RuNiSi4 in R-3m; PET-OMat-S (machine-learned potential); lowest Γ-point phonon frequency excluding acoustic modes (imaginary reported as negative) 85.24 cm-1